Calculated properties

an O vacancy near the interface of orthorhombic Hf0.5Zr0.5O2(100) on amorphous Al2O3, 5.1 Å into the amorphous Al2O3 from interface 2, at a site bonded to 3 Al / TASK (remark: one site in one model; a lower structure may be missing; the same calculation in HSE06 missed its lab check) / (+2/0) charge transition level above the VBM of orthorhombic Hf₀.₅Zr₀.₅O₂: 2.69 eV
Zr on Si's site near the interface of orthorhombic Hf0.5Zr0.5O2(100) on amorphous SiO2, 1.1 Å into the amorphous SiO2 from interface 1, at a site bonded to 4 O / TASK (remark: one site in one model; involves a charge at which the stack's own anions bond to each other; the same calculation in HSE06 missed its lab check) / (+2/0) charge transition level above the VBM of orthorhombic Hf₀.₅Zr₀.₅O₂: 0.50 eV